Li<sub>2</sub>CsBS<sub>3</sub> in Pnma by r2SCAN -> r2SCAN band gap before spin-orbit correction 3.52 eV
OsHgBaO<sub>6</sub> in C2 by r2SCAN -> r2SCAN band gap before spin-orbit correction 1.47 eV
ordered Ba<sub>2</sub>SiTe<sub>2.5</sub>Se<sub>1.5</sub> in P1 by r2SCAN -> r2SCAN band gap before spin-orbit correction 1.80 eV
Tc<sub>3</sub>GaO<sub>12</sub> in R3c by r2SCAN -> r2SCAN band gap before spin-orbit correction 3.74 eV